Simulation summary

Formula & Functional & Remark & n-type barrier height [eV] & p-type barrier height [eV] \\
\hline
wurtzite-derived Mg$_2$PN$_3$(100) covered by fcc Au(111) & r2SCAN+rVV10 with HSE06 band edges & this method failed a lab check: a barrier's change between two metals on one substrate & 4.08 & 1.07 \\
Pm-3m NbIr3(110) on F-43m ZnS(110) & r2SCAN+rVV10 with HSE06 band edges & this method failed a lab check: a barrier's change between two metals on one substrate & 1.40 & 2.01 \\
rhombohedral BaGeF$_6$(11$\bar{2}$0) covered by hexagonal Tm(10$\bar{1}$1) & r2SCAN+rVV10 with HSE06 band edges & this method failed a lab check: a barrier's change between two metals on one substrate; 4f levels left out & 0.805 & 7.75 \\
orthorhombic SrCaSn(001) covered by hexagonal Hf$_2$S(0001) & r2SCAN+rVV10 with HSE06 band edges & this method failed a lab check: a barrier's change between two metals on one substrate & 0.606 & 0.0129 \\
zinc-blende BeTe(111)A covered by fcc Au(111), lattice match 4 & r2SCAN+rVV10 with HSE06 band edges & this method failed a lab check: a barrier's change between two metals on one substrate & 1.83 & 0.559 \\
TaSi$_2$/InAs(001) metal-semiconductor junction & r2SCAN with HSE06 band edges & this method failed a lab check: a barrier's change between two contacts on one III–V crystal; this method failed a lab check: a barrier's change between two nitrides or other such compounds on Si or Ge & -0.408 & 0.657 \\
I4/mcm TiSb2(110) on P21/c ZrO2(110) & r2SCAN+rVV10 with HSE06 band edges & this method failed a lab check: a barrier's change between two metals on one substrate & 1.15 & 4.05 \\
Tl/Si(111) metal-semiconductor junction & r2SCAN with HSE06 band edges & - & 0.739 & 0.380 \\